Computed values

gas-phase reaction Hf(tBu)Cl3 → HfHCl3 + Me2C=CH2 / CCSD(T)//PBE0-D3(BJ) (remark: not checked against measurements) / ΔH‡_298K for a single step: 132.1 kJ/mol
amorphous InGaZnO4 quenched at 3 K/ps, In atom (with a share of the trapped electrons; neighbours O at 2.11, 2.12, 2.22 and 2.41 Å; nearest metal In at 2.88 Å; 4.34 Å from the defect) at interstitial H (charge -1; as a hydroxyl; nearest metals Ga at 2.5 Å, Zn at 2.5 Å, In at 2.6 Å, In at 2.6 Å and Zn at 3.3 Å) / LAK on r2SCAN geometries (remark: such values missed their lab check, which had only other elements; a learned potential made the glass; it may ionize in a larger cell; metals trap two of the electrons, and in HSE06 such forms are almost never as stable as charge +1) / quadrupole coupling constant C_Q of ¹¹⁵In: -271 MHz / electric field gradient asymmetry parameter: 0.53
clean AlAs(110), band of the skeletal bend at C bonded to As and three C (mixed with the C-C stretch of CH3 bonded to C; rock of CH3 bonded to C; the highest in wavenumber of 3 such; 2 modes per cell) at the reacting site after the step AsH2C(CH3)3(g) → AsHC(CH3)3* + H* (at two bonded surface atoms (bare Al and bare As)), 1.4 nm² cell / rev-vdW-DF2 (remark: the product may have lower forms) / intensity-weighted mean harmonic frequency: 1197 1/cm
GaAs, Ga-site P (P_{Ga}) / r2SCAN with HSE06 band edges (remark: unreliable, as a larger cell changes the relaxation energy greatly) / mean phonon energy ħω for electron capture at q = +2: 23 meV
clean Si-Co-Si trilayer-terminated CoSi2(111), C atom (bonded to 2 H, N and C; one of 4 alike) of intact adsorbed Hf(NEtMe)4, coverage 0.91 per nm² / r2SCAN+rVV10 / smallest bond length d(C–H): 1.08 angstrom / maximum C–H bond length: 1.10 angstrom / carbon–nitrogen bond length: 1.46 angstrom / r(C-C): 1.53 angstrom / vertical offset Δz from the highest non-H atom of the pre-adsorption surface: 5.0 angstrom
reaction AlFBr2(g) → AlBr2(g) + F(g) / CCSD(T)//ωB97X-D3(BJ) (remark: not checked against measurements) / BDE at 0 K: 6.60 eV
ZrN (Fm-3m, No. 225), Cu diffusion by exchange with a vacancy, on Zr's site, paired with a vacancy of Zr, rich limits set by the pure elements or spontaneous vacancies, ignoring other compounds / RPBE on r2SCAN geometries (remark: the same calculation in r2SCAN missed its lab check; diffusion in real samples may be far faster) / diffusion activation energy at the equilibrium vacancy concentration under Zr-rich conditions: 4.62 eV / diffusion activation energy at the equilibrium vacancy concentration under N-rich conditions: 2.65 eV
gas-phase reaction RuO4 + HOSiH2OSiH2OH → RuO3(OSiH2OSiH2OH)(OH), second reactant: a molecular model of a pair of neighbouring silanols; surface modeled: silica / ωB97X-V (remark: the new group bends back onto the metal, which a surface may not allow; a species has a lower, rearranged form) / internuclear distance R(H-O) of the ruptured bond in the reaction product: 1.91 angstrom / MBO of the broken H–O bond in the product: 0.00 / distance between the newly bonded Ru and O atoms in the product: 1.98 angstrom / product Mayer bond order for the newly created Ru–O bond: 0.69 / distance between the newly bonded H and O atoms in the product: 0.97 angstrom / product Mayer bond order for the newly created H–O bond: 0.93
gaseous ZrCl4(OH2), name: aquatetrachlorozirconium / ωB97X-D3(BJ) / widest Cl–Zr–O angle: 172 degrees
atomic H on I-precovered Ru(0001) (5.9 I/nm²), 1.02 nm² cell / rev-vdW-DF2 / smallest bond length between H of the adsorbate and Ru of the surface: 1.83 angstrom
gas-phase dissociative electron attachment e⁻ + EtCpH → EtCp + H⁻, parent molecule: 1-ethylcyclopentadiene / r2SCAN-D4//ωB97X-D3(BJ) (remark: not checked against measurements) / 0 K thermochemical threshold energy: 2.53 eV
monoclinic HfO2 (P21/c, No. 14), Hf-site Re (Re_{Hf}), net spin 1 μB at charge -4 and 0 μB at charge -5 / HISS (remark: an unsure charge correction; such values missed their lab check) / vertical defect-to-conduction-band transition energy, initial charge -5: 1.52 eV
P21/c Hf0.5Zr0.5O2 with 12.5% of the cations replaced by Sc and 12.5% by Ta, stress-free, one quasi-random Hf12Zr12Sc4Ta4O64 cell / LDA / mean static dielectric constant at fixed strain: 19.2 / smallest principal static relative permittivity, strain-clamped: 15.5 / intermediate principal static dielectric constant at constant strain: 19.9 / largest principal static dielectric constant at fixed strain: 22.0
wurtzite-phase Al0.83Sc0.17N in which 4.17% vacancies on the cation sublattice are compensated by 4.17% vacancies on the nitrogen sublattice, stress-free, one quasi-random Al38Sc8N46 cell / r2SCAN+rVV10 / Q_Bader(Al), mean: 2.49 e / Q_Bader(Sc), mean: 1.88 e / Q_Bader(N), mean: -2.39 e
5-layer stack of WS2 in AbA BcB CbC AcA CaC stacking, sites lettered from the bottom, anions in capitals / HSE06 on r2SCAN+rVV10 geometries (remark: not checked against measurements) / E_VBM(Γ) − E_vac (top side): -5.495 eV / VBM weight on layer 1 from the bottom: 6 % / VBM weight on layer 2 from the bottom: 30 % / VBM weight on layer 3 from the bottom: 40 % / VBM weight on layer 4 from the bottom: 21 % / VBM weight on layer 5 from the bottom: 4 %
gas-phase reaction NBr2 → NBr + Br / ωB97M(2)//PBE0-D3(BJ) (remark: not checked against measurements) / bond dissociation enthalpy at 298 K: 152.0 kJ/mol
*Ni(PF3)4 → *Ni(PF3)3 + *PF3 on NiSi(111) (Ni/Si-terminated, Si precoverage 13.0 nm⁻²), 1.54 nm² cell / harmonic transition-state theory on r2SCAN+rVV10//rev-vdW-DF2 (remark: the same calculation in rev-vdW-DF2 missed its lab check on clean surfaces' barriers; the surface itself rearranges; the search may have missed a lower arrangement of the layer) / log10(kf/s⁻¹) at 200 °C: 4.0 / log10(kf/s⁻¹) at 300 °C: 5.5 / log10(kf/s⁻¹) at 400 °C: 6.6 / log10 of the reverse rate constant in s⁻¹ at 300 °C, per site at unit coverages: 1.4 / log10 of the probability of reaction per surface impingement from the gas at 300 °C: -7.1
Si3Ge (space group P-4m2) in which Al replaces 6.25% of the Ge atoms (7.5×10²⁰ cm⁻³), ordered alloy, periodic array of neutral dopants, at the undoped r2SCAN lattice, no spin-orbit coupling / LAK on r2SCAN geometries (remark: the same calculation in HSE06 missed its lab check) / theoretical bandgap shift of the undoped host with the same number of holes and a uniform compensating background: 0.015 eV / optical effective mass m*_opt of the dopant-free host with as many holes and a uniform neutralizing background: 0.360 m0 / unscreened plasma energy of the undoped host at the same hole concentration with a jellium background: 1.70 eV
the gas-phase dissociation PdO(OH)⁻ → Pd(OH) + O⁻ / ωB97M-V//ωB97X-D3(BJ) (remark: not checked against measurements; unsure, as CCSD(T) disagrees) / ΔE_diss(0 K): 3.73 eV
the gas-phase reaction BiH2Cl → BiH2 + Cl / ωB97M(2)//PBE0-D3(BJ) (remark: not checked against measurements) / bond dissociation enthalpy at 298 K: 294.6 kJ/mol
transition state of the gas-phase reaction Al(CH3CH(CH3)O)(CH3)2 + cyclo[OSiH2OSiH2] → Al(OSiH2OSiH2CH3)(CH3CH(CH3)O)(CH3), singlet path; second reactant: a molecular model of a siloxane ring of two Si; surface modeled: silica / ωB97X-D3(BJ) / length of the developing silicon–carbon bond: 2.06 angstrom / Mayer bond order of the forming Si-C bond: 0.78
the gas-phase dissociative ionization e⁻ + SiCl2(PH3) → SiCl2 + PH3⁺ + 2 e⁻ / B2GP-PLYP-D3(BJ)//ωB97X-D3(BJ) (remark: not checked against measurements) / 0 K thermochemical threshold energy: 10.06 eV
β-Si3N4(0001) with 6.0 Si-H/nm² and 6.0 NH/nm², butanethiol adsorbed, 1.50 nm² cell / transition-state theory on HSE06-D3(BJ)//r2SCAN+rVV10 (remark: not checked against measurements) / molecular desorption activation energy from the local Arrhenius slope at 250 °C: 0.56 eV / common logarithm of k_des in s⁻¹ for the molecularly adsorbed species leaving intact at 150 °C: 9.9 / common logarithm of k_des in s⁻¹ for the molecularly adsorbed species leaving intact at 250 °C: 11.2 / common logarithm of k_des in s⁻¹ for the molecularly adsorbed species leaving intact at 350 °C: 12.1 / common logarithm of k_des in s⁻¹ for the molecularly adsorbed species leaving intact at 450 °C: 12.7
amorphous In2O3, O atom (bonded to 4 In at 2.11 to 2.30 Å) (the higher in coupling of 2 such), defect-free, quenched sample 3 / HSE06 on r2SCAN geometries (remark: such values missed their lab check; a learned potential made the glass) / oxygen-17 quadrupolar coupling C_Q: 2.43 MHz
SiHF2* → SiHF* + F* on C49 TiSi2(021) (Si-terminated, a < c < b setting) / rev-vdW-DF2 (remark: not checked against measurements) / reaction energy with each species adsorbed separately: 0.14 eV
ordered Hf0.5Zr0.5O2 (Pc, No. 7), Hf-site Pt (Pt_{Hf}), net spin 0 μB at charge 0 and 1 μB at charge -1 / DD-r2SCAN (remark: the host also self-traps holes; such barriers missed their lab check, and real ones can be far lower) / classical hole trapping barrier from configuration-coordinate potential energy curves, defect charge -1 before capture: 0.88 eV / non-radiative hole-capture barrier by Marcus theory, starting from charge state -1: 0.27 eV
gas-phase protolysis RuCp2 + HCOOH → Ru(HCOO)Cp + CpH / r2SCAN-D4//ωB97X-D3(BJ) (remark: the same calculation in ωB97M-V missed its lab check on transition metals' reaction enthalpies) / molar reaction enthalpy ΔrH at T = 298 K: 189.7 kJ/mol
an isolated pair of neutral Ru and Pt atoms, lowest electronic state found, classical scattering by the repulsive part of the potential, Ru striking Pt at rest, by laboratory energy / scalar-relativistic r2SCAN (remark: not checked against measurements) / stopping cross section due to elastic nuclear collisions at 152 eV: 339 eV Å² / stopping cross section due to elastic nuclear collisions at 455 eV: 689 eV Å² / stopping cross section due to elastic nuclear collisions at 1518 eV: 1380 eV Å² / stopping cross section due to elastic nuclear collisions at 4554 eV: 2340 eV Å²
GaN, H interstitial (H_{i}), charge 0, spin 1/2, about C3v symmetry, nucleus: N with 4 Ga at 1.94 to 1.96 Å, 2.43 Å from the atom with the most spin, mean of 3 alike / DD-PBE0 on HSE06 geometries (remark: this charge is never the stable one) / a_iso(¹⁴N): 9.51 MHz / dipolar hyperfine coupling T of ¹⁴N (A∥ = A_iso + 2T): 2.51 MHz / ¹⁴N quadrupole coupling constant e²qQ/h: -0.08 MHz / Voronoi spin population of the atom: 0.044 electrons
gas-phase reaction HfCl3I → HfCl3 + I / PBE0-D3(BJ) (remark: not checked against measurements) / bond dissociation enthalpy at 298 K: 350.0 kJ/mol / entropy of reaction at 298 K and 1 bar: 132 J/(mol K)
the gas-phase dissociative electron attachment e⁻ + GeH(CF3) → GeH⁻ + CF3 / ωB97M-V//ωB97X-D3(BJ) (remark: not checked against measurements) / 0 K thermochemical threshold energy: 1.68 eV
gas-phase reaction MoOCl4 + HOSiH2OSiH2OH → Mo(OSiH2OSiH2OH)(OH)Cl4, second reactant: a molecular model of a pair of neighbouring silanols; surface modeled: silica / ωB97X-D3(BJ) / q(Mo) (Hirshfeld, reactant 1): 0.82 e / d(H–O) of the reacting bond in the second reactant: 0.97 angstrom / Mayer bond order (MBO) of the reactive H–O bond in the second reactant: 0.93